Computed values

According to HSEsol, the (0001) surface of Ca3Sn (space group P63/m) (11.0 Å film) has an electron work function of 3.1 eV. At the DFT (PBEsol) level, the (100) surface of KRuO4 (space group I41/a) (8.5 Å film) shows a total magnetic moment per atom of 0.2 Bohr magnetons per atom. According to DFT (r2SCAN), GaAlAsSb (space group P3m1) has an a of 4.183 Å and a unit cell dimension c of 20.53 Å. At the DFT (r2SCAN) level, orthorhombic Y₄BS₃ (space group Cmmm, #65) shows a density of states N(E) averaged over approximately E_F ± 0.4 eV of 0.264 states/eV per atom, an isotropic shear modulus μ (Hill approximation) of 63.69 GPa, a modulus of elasticity (Hill average) of 154.8 GPa, a polycrystalline Poisson's ratio ν (Hill average) of 0.215, a longitudinal sound speed in the polycrystalline material of 6.191 km s⁻¹ and a polycrystalline transverse sound velocity of 3.729 km s⁻¹.